When the gas-phase reaction SiI3OCH3 → SiIOCH3 + I2 is calculated with transition-state theory on r²SCAN-D4//PBE0-D3(BJ) with Lindemann falloff (remark: the same calculation in ωB97M-V missed its lab check on main-group rates; the saddle lies below the separated products; the program warned about an electronic state), the log10 k(T, p) in s⁻¹ for T = 300 °C, p = 100 Pa, bath gas N2 is -10.5.